First-principles data

PBE run on ordered Hf₀.₂₅Zr₀.₂₅Ti₀.₅O₂ (C2) (remark: doubtful: it includes the strain energy of another functional's geometry) finished: excess enthalpy over a mechanical mixture of C2 HfTiO₄ and C2 ZrTiO₄ = 0.400 meV atom⁻¹